Calculations on a (010)-oriented triclinic K2Pt3TiCl12 surface [P-1] with DFT-r2SCAN yield a surface energy of 0.25 J/m2.

With DFT-r2SCAN, we obtain for the (20-21) surface of C14 Laves phase NbFe2 [P63/mmc] a surface energy of 2.69 J/m2.

With DFT-r2SCAN, we obtain for a (10-11)-oriented trigonal Mn4Co4Ni surface [P-3m1] a surface energy of 1.93 J/m2.

Calculations on the (001) surface of SrGdMnFeO6 [P21] with r²SCAN+U yield a surface energy of 1.27 J/m2.